Simulation summary

## α-quartz SiO2 (space group P3221), pair made of gallium at the silicon position and nitrogen at the oxygen position, charge 0, spin 1, about C1 symmetry, nucleus: N with 1 Si at 1.77 Å and 1 Ga at 2.00 Å, part of the defect and with the most spin
hybrid DFT (HSE06) results
spin-up minus spin-down p occupation in the atom's PAW sphere: 1.174 electrons

## monoclinic HfO2 (space group P21/c), interstitial Co, charge +1, spin 1, about Ci symmetry, nucleus: O with 1 Co at 2.04 Å and 3 Hf at 2.11 to 2.15 Å, 2.04 Å from the atom with the most spin, mean of 2 alike
hybrid DFT (HSE06) results
spin-up minus spin-down p occupation in the atom's PAW sphere: 0.021 electrons